Calculated properties

α-cristobalite SiO₂(101) with a single-silanol density of 4.9 nm⁻², band of the rock of CH3 bonded to Si (mixed with the antisymmetric Si-C stretch of CH3 bonded to Si; motion of the slab's own bonds; the 3rd highest in wavenumber of 3 such; 2 modes per cell) at the reacting site before the step O-SiMe3* + SiH2Cl2 → O-SiH2Cl* + SiMe3Cl (earlier: SiMe3(NMe2) binds at O-H and loses NMe2 as HNMe2), 1.6 nm² per periodic cell by r²SCAN+rVV10 (remark: such values missed their lab check in r2SCAN+rVV10; less sure, as it couples to atoms that were held) -> intensity-weighted mean harmonic frequency 665 cm⁻¹, vibrational wavenumber in the harmonic approximation with hydrogen exchanged for deuterium 501 cm⁻¹